When GeSi₈C (R3m) is calculated with rev-vdW-DF2 (remark: doubtful: it includes the strain energy of another functional's geometry), the formation energy is 0.2 eV/atom. We ran DFT-PBEsol on ordered Ga₀.₂Al₀.₈As (I4̄m2) and found that its bulk elastic modulus is 72 GPa.